C2Li3NaO6 (#12), at 12 GPa
functional: HSE06@PBE
calculated smallest direct gap: 6.597 eV

CoCuNi2 (#99)
functional: PBEsol
calculated band gap: 0.0 eV

HfO6Si2 (#5)
functional: PBEsol
remark: without LO-TO splitting
highest zone-center phonon frequency: 1081 cm-1

zinc-blende HgS, on the lattice of CdS
functional: PBEsol
mean distance to the nearest neighbour: 2.519 Å
mean distance from the Hg site to its 4 nearest neighbours: 2.519 Å

CMoN3TaV2 (#156), +1.2% biaxial strain in the (0001) plane
functional: PBE
volume: 10 Å³/atom

Co2NiSi3V3 (#156), +1.6% uniaxial strain along [1-100], other dimensions held
functional: r²SCAN
remark: doubtful: the run may have ended in a false, metastable or unconverged electronic or spin state
net magnetic moment: 0.1 μB/atom

Cd3S4TeZn2 (#119)
functional: PET-OMat-S (machine-learned potential)
formation energy: -0.6 eV/atom

tetragonal perovskite HfO3Sr, +4.5% biaxial strain in the (001) plane
functional: PBE
volume: 15 Å³/atom

Co2CrFe3O8 (R-3m)
functional: PBE
lattice constant a: 5.849 Å
lattice constant c: 14.69 Å
density: 5.326 g/cm³
mean distance to the nearest neighbour: 1.933 Å
shortest distance from Fe to its first shell of neighbours: 2.025 Å
longest distance from Fe to its first shell of neighbours: 2.054 Å

rock-salt AsLa
functional: SevenNet-0 (machine-learned potential)
longitudinal speed of sound in a polycrystal: 4.037 km/s
transverse speed of sound in a polycrystal: 2.096 km/s
elastic Debye temperature: 226.1 K

BaCs2I6Sn (#83), +1% biaxial strain in the (001) plane
functional: PBEsol
lattice constant a: 8.808 Å
lattice constant c: 6.525 Å
density: 4.210 g/cm³
mean distance to the nearest neighbour: 3.325 Å
shortest distance from I to its first shell of neighbours: 3.128 Å
longest distance from I to its first shell of neighbours: 3.389 Å

Nb4ZrN5 (R-3m), on the lattice of Nb4TaN5
functional: LDA
mean distance to the nearest neighbour: 2.170 Å
mean distance from the Zr site to its 6 nearest neighbours: 2.221 Å

Co2P2SiTi3 (#63)
functional: PBE
formation energy: -1.0 eV/atom

Cs6CuZnCl10 (I-42m)
functional: PET-OMat-S (machine-learned potential)
remark: without LO-TO splitting
highest zone-center phonon frequency: 276 cm-1

BaO6SrTi2 (#225), +1.5% uniaxial strain along [111]
functional: PET-OMat-S (machine-learned potential)
energy relative to the unstrained cell: 2.441 meV/atom
uniaxial stress, positive in tension: 4.065 GPa

SrPbHf2O6 (P4/mmm), on the lattice of SrPbTi2O6
functional: LDA
remark: doubtful
mean electron effective mass: 0.87 m_e